Calculated properties

formula, symmetry, case, theory, remark, result
aqueous [Sb(C3H2O4)(OH)(H2O)], -, "seesaw, singlet, ligand bound by 2 carboxyl O; ligand, in any protonation state: malonate", ωB97M-V/SMD//B3LYP-D4 with no outer waters, -, HOMO energy -10.308 eV; LUMO energy (may be a diffuse state) 0.584 eV; continuum solvation energy -174.9 kJ/mol; dipole moment 16.50 D
a-InGaZnO (In:Ga:Zn = 3:1:1), -, "In atom (bonded to 5 O at 2.05 to 2.20 Å), quenched structure 2, no defects", LAK on r2SCAN geometries, "such values missed their lab check, which had only other elements; a learned potential made the glass", quadrupole coupling C_Q of ¹¹⁵In -156 MHz
zincite (zinc(II) oxide), -, "Ru incorporated on the Zn sublattice (Ru(Zn)), charge +2, atom: O with 1 Ru at 1.89 Å and 3 Zn at 2.05 to 2.11 Å, 1.9 Å from the defect", PBEsol ΔSCF on r2SCAN geometries, such values missed their lab check, core-level O 1s binding-energy shift (relative to the perfect crystal) 1.49 eV
gas-phase electron-impact dissociative ionization e + WCl2(OH) → WCl(OH)⁺ + Cl + 2e, -, -, CCSD(T)//ωB97X-D3(BJ), not checked against measurements, thermochemical threshold energy at 0 K 11.69 eV
Hf0.5Zr0.5O2 (polar orthorhombic Pca2₁) doped with Ho on 6.25% of the cation sublattice and charge-balanced by vacancies on 1.56% of O sites, -, "cell and ions relaxed to zero stress, single Hf15Zr15Ho2O63 SQS cell, single-domain state, 1 along the long axis, 3 along P measured from the fluorite phase", r2SCAN+rVV10, -, clamped-ion piezoelectric constant e33 0.60 C/m²; internal-strain part of the piezoelectric constant e33 -2.03 C/m²; clamped-ion elastic constant C33 429 GPa
"layered hexagonal Al0.67Sc0.33N doped with 2.08 cat% In, held flat", -, "unstressed, disorder represented by a single Al31Sc16InN48 quasirandom cell", HSE06 on r2SCAN+rVV10 geometries, not checked against measurements, highest filled level relative to the wurtzite phase's (aligned at the anions) 1.30 eV; lowest empty level relative to the wurtzite phase's (aligned at the anions) -0.54 eV
otherwise H-terminated Ge(110), -, "band of the Si-C stretch of CH3 bonded to Si (mixed with the wag of SiH2 bonded to C and Ge; one mode per cell) at the reacting site after the step SiH3CH3(g) → SiH2CH3* + H* (at two bonded surface atoms (bare Ge and bare Ge)), lateral cell size 1.4 nm²", DFT (PBEsol), the product may have lower forms, mean length of the stretching bonds 1.877 Å
adsorbate-free Ir(111), -, "S atom (bonded to H and C, and to Ir of the surface) of intact adsorbed MeSH, surface coverage 0.98 nm⁻²", PBEsol ΔSCF on r2SCAN+rVV10 geometries, not checked against measurements, "core-level S 2p3/2 binding-energy shift (relative to S bonded to H and C in gaseous MeSH, after adding the adsorbate-free surface's work function) -0.19 eV"
reaction 5 Ni(EtCp)2(g) + 3 AlI3(g) → Ni5Al3(s) + 10 cyclo[C(CHCH3)CHCHCHCH](g) + 5 H2(g) + 9/2 I2(g), -, -, RPBE//rev-vdW-DF2, "this method missed its lab check, putting depositions too far uphill", electronic reaction energy 9.30 eV; reaction free energy with each gas at 1 bar (200 °C) 0.23 eV; reaction free energy with each gas at 1 bar (300 °C) -1.34 eV; reaction free energy with each gas at 1 bar (400 °C) -2.93 eV
a stack of monoclinic HfO2(001) between Ti3AlC(001) electrodes, -, interface 1, DFT (PBEsol), one small model of the interface; the same calculation in HSE06 failed its lab check on electron barriers, hole barrier from the Fermi level to the oxide's VBM 3.56 eV
"aqueous cleavage of the Si-O bond of Si(CH3)-O at a corner of the cage Si4O6, whose other corners bear H (a cluster model of a low-k organosilicate) by HF", -, "microsolvated by 3 extra waters, 1 mol/L etchant, associative route", PBE0-D3(BJ)/SMD//B3LYP-D4, this method missed its lab check; the change with temperature is unreliable, "log10 of the Eyring rate per bond in s⁻¹ (80 °C, 1 mol/L of etchant) 2.4"
CdTe (cadmium(II) telluride), #216, "(111) ISF, hole concentration 2×10²⁰ cm⁻³", PBEsol on r2SCAN geometries, not checked against measurements, fault energy 12.0 mJ/m²